Calculated properties

At the r2SCAN+rVV10 level, a surface Si atom (bonded to 2 Si and 3 Ti, and to O and C of the adsorbate; level with the adsorbate-free surface's top heavy atom; one of 2 alike) beside intact adsorbed Mo(CO)6 on TiSi₂(001) (Strukturbericht C54, clean surface) (at a coverage of 0.64/nm²) (remark: the thin slab distorts; the surface is metastable, as it has a lower form; at best metastable, as a reacted form is lower) shows a shortest bond length Si-Si of 2.46 Å, a longest bond length Si-Si of 2.55 Å, a shortest bond length Si-Ti of 2.61 Å, a longest bond length Si-Ti of 2.69 Å, a bond length Si-O (to the adsorbate) of 1.77 Å and a bond length Si-C (to the adsorbate) of 2.07 Å.